{"compound": "Ba2Al6BiSb", "space_group": "Amm2", "method": "DFT-r2SCAN", "cell volume per atom [A^3/atom]": 26.5}